crystal, symmetry, case, method, calculated E_gap [eV]
Ge3 Ni1 Pd5, Amm2, -0.8% (001) biaxial strain, BLYP, 0.00